DFT results

| Compound | Space group | Functional | Result |
|---|---|---|---|
| NO3Cl | P21 | r²SCAN+D4 | mass per unit volume 1.79 g/cm³ |
| Mn6Ni16As7 | Fm-3m | r2SCAN meta-GGA | mass per unit volume 8.33 g/cm³; formation energy ΔEcp relative to the most competing phases -2 meV atom⁻¹; E_coh 4.23 eV atom⁻¹; DOS at EF 0.42 per eV per atom |
| CuMn7O12 | Im-3 | r2SCAN meta-GGA | mass per unit volume 5.49 g/cm³; formation energy ΔEcp relative to the most competing phases 79 meV atom⁻¹; E_coh 4.90 eV atom⁻¹; DOS at EF 0.25 per eV per atom |
| ZrIr5Te2 | I4/mmm | GGA-PBE | mass per unit volume 12.84 g/cm³; formation energy ΔEcp relative to the most competing phases 48 meV atom⁻¹; E_coh 6.39 eV atom⁻¹; DOS at EF 0.72 per eV per atom |
| Cs2BaEuI6 | R3 | GGA-PBE | mass per unit volume 3.94 g/cm³; formation energy ΔEcp relative to the most competing phases 11 meV atom⁻¹; E_coh 2.98 eV atom⁻¹ |
| Sr2CaMoO6 | R3 | r2SCAN meta-GGA | mass per unit volume 4.61 g/cm³; formation energy ΔEcp relative to the most competing phases 83 meV atom⁻¹; E_coh 5.68 eV atom⁻¹ |
| Cr2CCl2 | P-3m1 | r2SCAN meta-GGA | mass per unit volume 4.06 g/cm³; formation energy ΔEcp relative to the most competing phases 17 meV atom⁻¹; E_coh 4.26 eV atom⁻¹ |
| MgFe2P2 | Pbcm | GGA-PBEsol | mass per unit volume 5.56 g/cm³; DOS at EF 0.50 per eV per atom |